Pt_4 cluster on the hydroxylated (-111) surface of monoclinic HfO2 with 2.3 nm⁻² terminal OH and 2.3 nm⁻² bridging OH, lowest form found, unreacted with the surface by HSE06+D3(BJ)//r2SCAN+rVV10 (remark: the same calculation in r2SCAN+rVV10 missed its lab check; rests on an intact structure that is metastable against reacting with the surface) → fragmentation energy into adsorbed clusters of 2 and 2 atoms 2.96 eV